DFT results

## monoclinic Mg12Au2Ga5 (space group C2/m, monoclinic), recoil-free γ-ray resonance absorption by gold-197
r2SCAN results
quadrupole splitting (Au): -0.18 mm/s
field gradient Vzz (Au): -1.67 ×10²¹ V/m²
field gradient's asymmetry (Au): 0.06

## Ba3Ir4Ge4 (space group I-43m)
r2SCAN results
quadrupole coupling size (Ir): 52.4 MHz
highest NQR line (Ir): 26.2 MHz

## monoclinic vanadium pentoxide (space group Cc, monoclinic), F substituting for O, 4a site (0.39, 0.24, 0.61), most favorable growth conditions for the defect
r²SCAN with HSE06 band edges results
remark: further charges may be stable
formation energy with Fermi level at valence band top (charge 0): 0.44 eV

## Zn2WO4 (space group C2/c), W on Zn's site
r²SCAN with HSE06 band edges results
transition level above valence band (0/-2): 1.58 eV
transition level below conduction band (0/-2): 0.29 eV
transition level above valence band (-2/-3): 1.61 eV
transition level below conduction band (-2/-3): 0.26 eV

## In40O60 glass (at.%), Ag in an interstitial position
HSE06 results
remark: this method failed its lab check; a learned potential made the glass
standard deviation over sites of the transition level above valence band (+3/+2): 0.58 eV
standard deviation over sites of the transition level above valence band (+2/+1): 0.25 eV
standard deviation over sites of the transition level above valence band (+3/+1): 0.28 eV

## ScTiAs (space group P4/nmm)
r2SCAN results
mean spins with what they induce (Ti): 0.89 μB

## tetragonal Ca2Cu3AuAs4 (space group P-4m2, tetragonal)
r2SCAN results
quadrupole coupling size (Au): 37.2 MHz
highest NQR line (Au): 18.6 MHz

## beta-lithium phosphate, C substituting for O, Wyckoff site 4b, x = 0.21, y = 0.69, z = 0.4
r²SCAN with HSE06 band edges results
transition level above valence band (+4/+3): 0.96 eV

## zirconium(10-11)/rhombohedral germanium telluride (11-20) contact
r²SCAN+rVV10 with HSE06 band edges results
remark: this method failed a lab check: a barrier's change between two metals on one substrate
hole barrier: 0.30 eV

## monoclinic BaHf2O5 (space group C2/m, monoclinic), Al substituting for Hf, most favourable growth environment for this defect, position 4i, (x, y, z) = (0.29, 0, 0.13)
r²SCAN with HSE06 band edges results
formation energy with Fermi level in mid gap: -0.33 eV

## monoclinic Ba6Ag3Au (space group P2_1/m, monoclinic)
r2SCAN results
field gradient Vzz (Au): -13.2 ×10²¹ V/m²
field gradient's asymmetry (Au): 0.16
quadrupole coupling size (Au): 174 MHz
highest NQR line (Au): 87.6 MHz

## trigonal EuAg2Te2 (space group P-3m1, trigonal)
r²SCAN+U results
Curie Weiss temperature: 3.4 K

## monoclinic NiCo2SiO4 (space group Cm, monoclinic)
r²SCAN+U results
rms displacement at 298 K (Si, a): 0.082 Å
rms displacement at 298 K (Si, b): 0.066 Å
rms displacement at 298 K (Si, c): 0.070 Å
rms displacement at 298 K (O, a): 0.093 Å
rms displacement at 298 K (O, b): 0.081 Å
rms displacement at 298 K (O, c): 0.085 Å

## hexagonal molybdenum ditelluride (0001) grown on lead selenide (100)
r²SCAN+rVV10 with HSE06 band edges results
remark: this method missed its lab check
conduction offset (film less substrate): 0.39 eV

## Mg4IrPt3 (space group P4/mmm)
r2SCAN results
field gradient Vzz (Ir): 4.99 ×10²¹ V/m²
field gradient's asymmetry (Ir): 0.00
quadrupole coupling size (Ir): 98.5 MHz
highest NQR line (Ir): 49.3 MHz

## hexagonal Mg15Mn (space group P-6m2, hexagonal)
r²SCAN with spin–orbit coupling results
orbital moments (spins along c, Mn): 0.016 μB
orbital moments (spins along a, Mn): 0.016 μB